Calculated properties

According to PBEsol+D3(BJ), ordered Rb₀.₅Li₀.₅Br(0 0 1) (Immm, No. 71) (thickness t = 7.7 Å) (remark: doubtful: it includes the strain energy of another functional's geometry) has a γ_surf of 0.34 J m⁻².
At the PBEsol level, AlCr(1 0 0) (P4/nmm, No. 129) (thickness t = 11.9 Å) shows a γ_surf of 2.71 J m⁻².
At the PBEsol level, RuHf₂(1 1 0) (P4/mmm, No. 123) (thickness t = 4.5 Å) shows a γ_surf of 1.99 J m⁻².
According to PET-OMAD-S (machine-learned potential), Cu₃Ti(0001) (P6₃/mmc, No. 194) (thickness t = 8.3 Å) has a γ_surf of 1.83 J m⁻².
According to SOGGA, Rh₂Ge(1 0 0) (Pnma, No. 62) (thickness t = 10.8 Å) (remark: doubtful: it includes the strain energy of another functional's geometry) has a γ_surf of 2.24 J m⁻².
At the EAM (force field) level, the (100) surface of TiPd3 (I4/mmm) (3.9 Å film) shows a γ_surf of 1.61 J m⁻².
At the PBEsol level, CrV(1 1 1) (Fd3̄m, No. 227) (thickness t = 10.0 Å) shows a γ_surf of 3.58 J m⁻².
According to r²SCAN, Zn₃Fe₄(1 0 1) (I4/mmm, No. 139) (thickness t = 8.6 Å) has a γ_surf of 1.90 J m⁻².
According to r²SCAN, BiSc₅Te₄(0 1 0) (Immm, No. 71) (thickness t = 5.8 Å) has a γ_surf of 0.29 J m⁻².
At the r²SCAN level, CoCeC₂(0 1 0) (Cc, No. 9) (thickness t = 10.4 Å) shows a γ_surf of 1.45 J m⁻².
At the MS-PBEl level, Pd₄Ti₃(0 0 1) (I4/mmm, No. 139) (thickness t = 10.2 Å) (remark: doubtful: it includes the strain energy of another functional's geometry) shows a γ_surf of 2.12 J m⁻².
At the HSE06 level, Cu₂RhBa(112̄0) (R3m, No. 160) (thickness t = 8.6 Å) (remark: doubtful: it includes the strain energy of another functional's geometry) shows a γ_surf of 0.83 J m⁻².
According to SCAN, β-calcium nitride(101̄0) (thickness t = 7.1 Å) (remark: doubtful: it includes the strain energy of another functional's geometry) has a γ_surf of 0.95 J m⁻².
At the HISS level, Sc₆S₅(1 1 0) (C2/m, No. 12) (thickness t = 10.3 Å) (remark: doubtful: it includes the strain energy of another functional's geometry) shows a γ_surf of 1.16 J m⁻².
At the MACE-MPA-0 (machine-learned potential) level, NbTiGe₂Si₂(1 0 0) (C2, No. 5) (thickness t = 8.5 Å) shows a γ_surf of 1.66 J m⁻².
At the r²SCAN+rVV10 level, Sn₃TeSe₃(1 0 0) (P2₁/m, No. 11) (thickness t = 8.8 Å) (remark: doubtful: it includes the strain energy of another functional's geometry) shows a γ_surf of 0.23 J m⁻².
At the HISS level, Al₂NP(1 1 0) (Pmc2₁, No. 26) (thickness t = 9.0 Å) (remark: doubtful: it includes the strain energy of another functional's geometry) shows a γ_surf of 0.96 J m⁻².
At the PBEsol level, Heusler InPt₂Sc(1 1 0) (thickness t = 11.5 Å) shows a γ_surf of 1.24 J m⁻².
According to CHGNet 0.3.0 (machine-learned potential), the (10-11) surface of hcp Al (P63/mmc) (6.5 Å film) has a γ_surf of 0.46 J m⁻². Measurements on Al (Fm-3m) find a mean surface energy of 0.98 J/m² (crystal-vapor).
According to vdW-DF-C09, IrScY(101̄0) (P6̄2m, No. 189) (thickness t = 12.2 Å) (remark: doubtful: it includes the strain energy of another functional's geometry) has a γ_surf of 1.60 J m⁻².
At the MS1 level, Ni₂RhIr(1 0 0) (I4̄m2, No. 119) (thickness t = 7.2 Å) (remark: doubtful: it includes the strain energy of another functional's geometry) shows a γ_surf of 2.81 J m⁻².
At the PET-OMat-S (machine-learned potential) level, In₂Hf(0 1 0) (Cmmm, No. 65) (thickness t = 20.2 Å) shows a γ_surf of 1.05 J m⁻².
According to r²SCAN+SOC, the (100) surface of BaPdGe3 (I4mm) (4.5 Å film) has a γ_surf of 0.74 J m⁻².
At the MACE-MPA-0 (machine-learned potential) level, the (100) surface of Y2Rh2Zn (Immm) (10.2 Å film) shows a γ_surf of 1.25 J m⁻².